{"compound": "(3 1 1) beta-Mg2Si surface", "system": "17.2 Å film", "method": "HSE12s", "remark": "doubtful: it includes the strain energy of another functional's geometry", "surface energy [J m-2]": 1.26}
{"compound": "(0 0 1) AuIn2Pd8 surface", "space_group": "Immm", "system": "12.0 Å film", "method": "BLYP", "remark": "doubtful: it includes the strain energy of another functional's geometry", "surface energy [J m-2]": 0.90}
{"compound": "(1 1 0) MnRu2Ta3 surface", "space_group": "P4/mmm", "system": "4.3 Å film", "method": "DFT-r2SCAN", "surface energy [J m-2]": 2.55}
{"compound": "(10-10) Ga3MgNi4 surface", "space_group": "R-3m", "system": "3.6 Å film", "method": "DFT (LDA)", "remark": "doubtful: it includes the strain energy of another functional's geometry", "surface energy [J m-2]": 1.82}
{"compound": "(0 1 0) Ag2Ba3Sn2 surface", "space_group": "C2/m", "system": "9.9 Å film", "method": "DFT (LDA)", "surface energy [J m-2]": 0.84}
{"compound": "(0 0 1) InIrO4 surface", "space_group": "P2/c", "system": "10.6 Å film", "method": "optB86b-vdW", "remark": "doubtful: it includes the strain energy of another functional's geometry", "surface energy [J m-2]": 1.51}
{"compound": "(1 1 0) Ag3RbTe2 surface", "space_group": "C2/m", "system": "4.3 Å film", "method": "rev-vdW-DF2", "remark": "doubtful: it includes the strain energy of another functional's geometry", "surface energy [J m-2]": 0.39}
{"compound": "(1 0 0) ordered SnAs0.8P0.2 surface", "space_group": "I4/mmm", "system": "4.0 Å film", "method": "DFT-HSE06", "remark": "doubtful: it includes the strain energy of another functional's geometry", "surface energy [J m-2]": 0.31}